Simulation summary

## reaction Ni(Cp)* → Ni(cyclo[CCHCHCHCH])* + H* on Si-terminated NiSi2(111)
rev-vdW-DF2 results
remark: this method missed its lab check
activation barrier from the adsorbed reactant: 1.84 eV

## acac* → CH₃C(O)CHC(CH₂)O* + H* on Al/Co-terminated CoAl(110), acac: acetylacetonate
rev-vdW-DF2 results
remark: this method missed its lab check
activation barrier from the adsorbed reactant: 0.56 eV

## bond-breaking step that turns adsorbed SiCl₂F into adsorbed SiCl₂ plus fluorine adatom on Ni/Si-terminated NiSi(111)
rev-vdW-DF2 results
remark: this method missed its lab check
activation barrier from the adsorbed reactant: 0.64 eV

## reaction TaBr* → Ta* + Br* on N-terminated ε-TaN(10-11)
optB88-vdW//rev-vdW-DF2 results
remark: the same calculation in rev-vdW-DF2 missed its lab check
activation barrier from the adsorbed reactant: 0.55 eV

## the reaction AlH2* → AlH* + H* on Pt(111)
optB88-vdW//rev-vdW-DF2 results
remark: the same calculation in rev-vdW-DF2 missed its lab check; a bond is so stretched that an adsorbate may be little more than its pieces
activation barrier from the adsorbed reactant: 0.03 eV

## dissociation of adsorbed HN(CH₃)₂ into adsorbed CH₃NHCH₂ and H on Co(0001)
rev-vdW-DF2 results
remark: this method missed its lab check
activation barrier from the adsorbed reactant: 0.85 eV
energy of the transition state relative to the gas-phase reactant: -0.25 eV

## the reaction C2H4* → CH2CH* + H* on Si-terminated TiSi(210) (axes b < c < a)
optB88-vdW//rev-vdW-DF2 results
remark: the same calculation in rev-vdW-DF2 missed its lab check
activation barrier from the adsorbed reactant: 0.84 eV
energy of the transition state relative to the gas-phase reactant: 0.12 eV

## dissociation of adsorbed Si₂H₆ into 2 adsorbed SiH₃ on Mo(110) at a Cl precoverage of 5.3 nm⁻², supercell area of 1.12 nm²
RPBE//rev-vdW-DF2 results
remark: an adsorbate has partly split; it may split as it lands; the layer rearranges into a higher form than its reference, and a lower one may exist
activation barrier from the adsorbed reactant: 0.45 eV

## reaction CCN(a) → C2(a) + N(a) on δ-Ni₂Si(100), Ni termination, b < a < c axis convention
RPBE//rev-vdW-DF2 results
activation barrier from the adsorbed reactant: 2.12 eV

## reaction Rh(EtCp)(CO)2* → Rh(CO)2* + (EtCp)* on Rh(111)
rev-vdW-DF2 results
remark: this method missed its lab check; it probably has a faster way to split; DFT didn't follow the whole path
activation barrier from the adsorbed reactant: 0.33 eV
energy of the transition state relative to the gas-phase reactant: -3.04 eV

## the reaction RuO(tmm)* → Ru(tmm)* + O* on Ru(0001), tmm: trimethylenemethane
rev-vdW-DF2 results
remark: this method missed its lab check; the saddle has no imaginary mode on a rigid slab
activation barrier from the adsorbed reactant: 0.50 eV

## dissociation of cyclo[C(CH₂CH₃)(SiCl₃)CHCHCHCH]* into cyclo[C(CH₂CH₃)(SiCl₂)CHCHCHCH]* and Cl* on the Ru/Si-terminated (110) slab of CsCl-type RuSi
RPBE//rev-vdW-DF2 results
remark: the reactant is unbound in this method, so this means little
activation barrier from the adsorbed reactant: 1.11 eV

## CH₃CHCH_ad → CH₂CHCH_ad + H_ad on PtSi (011) (Si-terminated, axes b < a < c)
r2SCAN+rVV10//rev-vdW-DF2 results
remark: the same calculation in rev-vdW-DF2 missed its lab check
activation barrier from the adsorbed reactant: 0.81 eV

## transfer of one N(CH₃)₂ ligand from adsorbed Al(N(CH₃)₂)2(Me-amd) to the Al/Rh-terminated RhAl(110) surface to leave adsorbed Al(N(CH₃)₂)(Me-amd), Me-amd: N,N'-dimethylacetamidinate
r2SCAN+rVV10//rev-vdW-DF2 results
remark: the same calculation in rev-vdW-DF2 missed its lab check; the barrier may be far too high, as the path may not begin at the reactant's lowest pose
activation barrier from the adsorbed reactant: 0.80 eV
energy of the transition state relative to the gas-phase reactant: -2.07 eV

## reaction Ni(EtCp)* → Ni(cyclo[C(CHCH3)CHCHCHCH])* + H* on Ni(111)
RPBE//rev-vdW-DF2 results
activation barrier from the adsorbed reactant: 1.08 eV

## surface decomposition of AlH₃* to AlH₂* + H* on the Al termination of θ-CuAl₂(001)
RPBE//rev-vdW-DF2 results
remark: the saddle is mainly another motion than the bond's breaking
activation barrier from the adsorbed reactant: 0.45 eV
energy of the transition state relative to the gas-phase reactant: -1.13 eV

## formation of CN* and an adsorbed hydrogen atom from CNH* on silicon-terminated C49-type TiSi₂(021) (Miller indices for a < c < b)
RPBE//rev-vdW-DF2 results
activation barrier from the adsorbed reactant: 0.86 eV

## bond-breaking step that turns adsorbed C₂H₅ into adsorbed CH₃CH plus hydrogen adatom on N/Ti-terminated TiN(100)
optB88-vdW//rev-vdW-DF2 results
remark: the same calculation in rev-vdW-DF2 missed its lab check
activation barrier from the adsorbed reactant: 1.97 eV

## the reaction CH3NH2* → CH3NH* + H* on Cu(111)
r2SCAN+rVV10//rev-vdW-DF2 results
remark: the same calculation in rev-vdW-DF2 missed its lab check
activation barrier from the adsorbed reactant: 1.59 eV
energy of the transition state relative to the gas-phase reactant: 0.58 eV

## reaction SiN* → N* + Si* on Si-terminated MnP-type RhSi(011) (axes b < a < c)
r2SCAN+rVV10//rev-vdW-DF2 results
remark: the same calculation in rev-vdW-DF2 missed its lab check
activation barrier from the adsorbed reactant: 1.48 eV

## surface reaction Ti(C₂H₅)I₃(a) → TiI₃(a) + C₂H₅(a) over Al-terminated TiAl(110) (γ phase)
RPBE//rev-vdW-DF2 results
remark: may include the slab's own magnetism
activation barrier from the adsorbed reactant: 0.36 eV

## dissociation of adsorbed SiCl₂CH₃ into adsorbed CH₃ and SiCl₂ on Si-terminated ZrSi₂(021) (lattice parameters c < a < b)
rev-vdW-DF2 results
remark: this method missed its lab check
activation barrier from the adsorbed reactant: 1.55 eV

## reaction Co(CO)* → Co* + CO* on Si-terminated CoSi2(111) precovered with 16.1 Si per nm², supercell area of 1.12 nm²
RPBE//rev-vdW-DF2 results
remark: the saddle has no imaginary mode on a rigid slab; the top lies below the separated reactants or products
activation barrier from the adsorbed reactant: 1.86 eV
reverse activation barrier from the separately adsorbed products: -0.01 eV
energy of the transition state less that on the clean surface, both relative to the gas: 0.85 eV

## bond scission in SiBr₄* yielding SiBr₃* + Br* on hexagonal MoSi₂(101̄1) terminated by Si atoms
rev-vdW-DF2 results
remark: this method missed its lab check; the surface itself rearranges
activation barrier from the adsorbed reactant: 0.52 eV
energy of the transition state relative to the gas-phase reactant: -0.01 eV

## dissociation of adsorbed SiH₂OH into adsorbed SiHOH and H on W(110)
optB88-vdW//rev-vdW-DF2 results
remark: the same calculation in rev-vdW-DF2 missed its lab check
activation barrier from the adsorbed reactant: 0.03 eV

## CH₂C* decomposition to CHC* + H* over Mo/N-terminated β-Mo₂N(001)
RPBE//rev-vdW-DF2 results
remark: the program warned about an electronic state
activation barrier from the adsorbed reactant: 0.90 eV

## reaction Ir(EtCp)(CO)2* → Ir(cyclo[C(CHCH3)CHCHCHCH])(CO)2* + H* on Ir(111)
rev-vdW-DF2 results
remark: this method missed its lab check
activation barrier from the adsorbed reactant: 0.57 eV
energy of the transition state relative to the gas-phase reactant: -3.07 eV

## the reaction SiHN(C(CH3)(NCH3))(CH3)* → Me-amd* + SiH* on Co/Si-terminated CoSi(100), Me-amd: N,N'-dimethylacetamidinate
rev-vdW-DF2 results
remark: this method missed its lab check
activation barrier from the adsorbed reactant: 0.07 eV

## bond-breaking step that turns adsorbed CH₃O into adsorbed CH₃ plus oxygen adatom on Al/Ni-terminated NiAl(110)
r2SCAN+rVV10//rev-vdW-DF2 results
remark: the same calculation in rev-vdW-DF2 missed its lab check
activation barrier from the adsorbed reactant: 1.56 eV

## decomposition of surface-bound SiI₃OCH₃ to surface-bound CH₃O and SiI₃ on silicon-terminated NbSi₂(101̄2)
RPBE//rev-vdW-DF2 results
remark: the path may rise further; a lower path, on which other bonds change too, may exist; only an estimate, as no saddle converged; further bonds break past the saddle; the reactant is unbound in this method, so this means little
activation barrier from the adsorbed reactant: 0.60 eV

## the reaction Ru(dmbd)(CO)2* → Ru(dmbd)(CO)* + CO* on Al-terminated RuAl(100), dmbd: 2,3-dimethylbutadiene
rev-vdW-DF2 results
remark: this method missed its lab check
activation barrier from the adsorbed reactant: 0.49 eV

## the reaction cyclo[CH2CH2CHCHCH]* → CpH* + H* on Si-terminated IrSi(011) (axes b < a < c)
RPBE//rev-vdW-DF2 results
activation barrier from the adsorbed reactant: 1.28 eV